Mg2CdZnO4 in R3m, (11-20) surface, 6.2 Å film; PBE; IP: 5.23 eV
ordered Ga0.8Al0.2As(010) in Cm, 4.1 Å film; PBE0@PBE; computed Eg: 2.97 eV [experiment: Ga0.8Al0.2As (alloy, F-43m): band gap 1.76 eV (film, low temperature, -400 mV bias, photocurrent onset)]
wurtzite ZnS(10-10), 6.7 Å film; PBEsol+D3(BJ); IP: 6.04 eV [experiment: ZnS (phase not stated): ionisation energy 7.5 eV]
CdMg2O3 in P2_1/m; r²SCAN; bulk elastic modulus: 156 GPa